Crystal; Space group; System; Method; Remark; Substitution energy [eV]
PtSi₂; No. 225; Al on the Pt site, 1 in 16; PET-OMat-S (machine-learned potential); -; 2.56
Hf8C3N4; C2/m; B substituting for C (site 1 of 2), 1 in 6; PET-MAD-S 1.6 (machine-learned potential); -; 1.09
MgCu₂SnTe₄; No. 121; Ga on the Sn site, 1 in 4; HSE06 hybrid DFT; -; 0.02
ordered Ta₀.₅Nb₀.₅Ru₃; No. 139; Hf on the Ta site, 1 in 4; GGA-PBEsol; doubtful: it relaxed to a cell whose proportions differ from the given one's by over 8%; 0.05
face-centered tetragonal indium metal; -; substitutional As atom, 1 in 32; r2SCAN meta-GGA; -; 0.41
Hf₂Zr₂S₇Se; No. 156; P on the S site (site 1 of 7), 1 in 28; r2SCAN+D3(BJ); -; 2.96
LiZrPdAl; No. 216; Be on the Li site, 1 in 8; r2SCAN+D3(BJ)-ATM; -; 0.80
Fe₇InN₂; No. 225; Si on the In site, 1 in 4; PET-OMat-S (machine-learned potential); -; -0.98
La₂Pt₄Ga₃Al; No. 115; Ba on the La site, 1 in 8; HSE06 hybrid DFT; -; 1.46
SrHOI; No. 186; Te on the I site, 1 in 8; WC; doubtful: it includes the strain energy of another functional's geometry; 2.35
Ta3NbCo8; P-4m2; Mo substituting for Ta (next to 12 Co and 4 Ta), 1 in 6; r2SCAN meta-GGA; -; 0.36
cubic barium silicide; -; Se on the Si site, 1 in 32; PET-OMat-S (machine-learned potential); -; -0.86
AgInHfS₄; No. 74; Cd on the In site, 1 in 4; PET-OMAD-S (machine-learned potential); -; 0.89
Pd₆SnBi₂; No. 8; Sb on the Sn site, 1 in 4; BLYP; doubtful: it includes the strain energy of another functional's geometry; 0.41
HfZr₄N₄; No. 87; Ta on the Hf site, 1 in 4; HSE06 hybrid DFT; doubtful: it includes the strain energy of another functional's geometry; 0.62
Y₂Cu₃Zn₄Al; No. 115; Ga on the Al site, 1 in 4; r2SCAN meta-GGA; -; -0.06
Sc₃InS₆; No. 146; As on the S site (site 2 of 2), 1 in 24; MACE-MPA-0 (machine-learned potential); -; 2.09
YPt₂Al₃; No. 164; Sn on the Al site, 1 in 27; optB88-vdW; doubtful: it includes the strain energy of another functional's geometry; 1.54
WPt₆Au; No. 123; Ga on the Au site, 1 in 4; HSE06 hybrid DFT; -; -2.07
Ga₆PAs₂Sb₃; No. 1; Sn on the Sb site (site 3 of 3), 1 in 6; optB88-vdW; doubtful: it includes the strain energy of another functional's geometry; 0.50
Sc₆As₂Te₃Se; No. 2; I on the Te site (site 1 of 2), 1 in 9; HSE06 hybrid DFT; -; 1.10
ordered Mg₂.₅Zn₀.₅Ga; No. 194; Li on the Mg site (4-fold site), 1 in 30; r2SCAN+SOC; doubtful: it includes the strain energy of another functional's geometry; -0.26
Pt₂CuAl; No. 123; Na on the Al site, 1 in 8; optPBE-vdW; -; 2.05
Tl₂InBiBr₆; No. 146; Te on the Br site (site 2 of 2), 1 in 18; r2SCAN+SOC; -; 1.47